Task: estimate the r2SCAN result for ordered Zn0.5Cd0.5Se0.5Te0.5 in Cm.
Answer: Cd2SeTe–Zn2SeTe mixing energy (P3m1 endmembers as reference) 17.55 meV atom⁻¹